Simulation summary

Task: estimate the rev-vdW-DF2//r2SCAN+rVV10 result for the reaction O-[C5H13O2Si]* + Hf(NEtMe)4 → O-Hf(NEtMe)3* + [C5H13O2Si]NEtMe* (Hf(NEtMe)4 = tetrakis(ethylmethylamido)hafnium) at a full inhibitor layer of trimethoxy(propyl)silane (bound by Si(nPr)(OMe)3 + H* → SiC5H13O2* + CH4O; 2.5 per nm²), less one molecule per cell, on amorphous HfO2 surface bearing 6.7 OH groups per nm² (surface cell area 1.19 nm²) (remark: not checked against measurements; an unconfirmed saddle; one patch of a glass that a learned potential made).
Answer: transition-state energy (relative to the separated reactants) 1.06 eV

Q: What does ωB97M-V//r2SCAN+rVV10 give for the reaction O-H* + Ru(tmm)(CO)3 → O-Ru(CO)3(tmm·H)* (Ru(tmm)(CO)3 = tricarbonyl(trimethylenemethane)ruthenium) at a full inhibitor layer of butyltrihydroxysilane (bound by Si(nBu)(OH)3 → SiC4H11O3* + H*; 2.8 per nm²), less one molecule per cell, on SiOCH model surface of methylated a-SiO2 (2.8 Si-CH3/nm², 1.4 OH/nm²) (surface cell area 1.45 nm²) (remark: not checked against measurements; a higher saddle may lie on the way; a surface atom is drawn up, over an unknown barrier; an unconfirmed saddle; one patch of a glass that a learned potential made; the slab may have a lower form)?
A: The transition-state energy (relative to the separated reactants) is 1.09 eV, the activation barrier (from the adsorbed state) is 1.95 eV and the shift of the transition-state energy by the inhibitor (inhibited less uninhibited surface, each at its best site) is 0.46 eV.

Task: estimate the r2SCAN+rVV10 result for the reaction [C4H9S]* + ZrCl4 → Cl* + [C4H9S]ZrCl3* at a full inhibitor layer of butanethiol (bound by BuSH → C4H9S* + ½ H2; 5.6 per nm²), less one molecule per cell, on pristine (100) surface of TiN (surface cell area 1.78 nm²) (remark: not checked against measurements; from a constrained structure, not a true saddle; the reference layer relaxed to a lower form).
Answer: transition-state energy (relative to the separated reactants) 0.66 eV

Q: What does rev-vdW-DF2//r2SCAN+rVV10 give for the reaction [C4H7O2]* + Ru(EtCp)2 → EtCp* + [C4H7O2]Ru(EtCp) (Ru(EtCp)2 = bis(ethylcyclopentadienyl)ruthenium) at a full inhibitor layer of butanoic acid (bound by nPrCOOH + NH2* → C4H7O2* + NH3; 4.3 per nm²) on amorphous Si3N4, surface groups: 4.3 NH2/nm² + 4.3 NH/nm² (surface cell area 1.16 nm²) (remark: not checked against measurements; from a constrained structure, not a true saddle; its edge-sharing tetrahedra may be unusually reactive; one patch of a glass that a learned potential made; the slab has a lower form)?
A: The transition-state energy (relative to the separated reactants) is 7.63 eV and the activation barrier (from the adsorbed state) is 8.37 eV.